When gaseous La(SH) (name: (sulfanyl)lanthanum) is calculated with B2GP-PLYP-D3(BJ)//ωB97X-D3(BJ) (remark: not checked against measurements; spin-contaminated), the vertical electron affinity (VEA) is 0.73 eV, the adiabatic electron affinity EA_ad is 0.77 eV and the vertical photodetachment energy of the anion is 0.84 eV.
When gaseous CoI2 (name: cobalt diiodide) is calculated with r²SCAN-D4//ωB97X-D3(BJ) (remark: not checked against measurements; probably a little low, as the bonds to iodine come out too short), the vertical electron affinity (VEA) is 2.72 eV and the vertical photodetachment energy of the anion is 2.83 eV.
We ran B2GP-PLYP-D3(BJ)//ωB97X-D3(BJ) on gaseous RuO2F (name: fluorodioxoruthenium) (remark: not checked against measurements) and found that its vertical electron affinity (VEA) is 2.33 eV, its adiabatic electron affinity EA_ad is 2.90 eV and its vertical photodetachment energy of the anion is 2.90 eV.
We ran r²SCAN-D4//ωB97X-D3(BJ) on gaseous As2 (name: diarsenic) (remark: not checked against measurements) and found that its vertical electron affinity (VEA) is 0.81 eV, its adiabatic electron affinity EA_ad is 0.98 eV and its vertical photodetachment energy of the anion is 1.02 eV.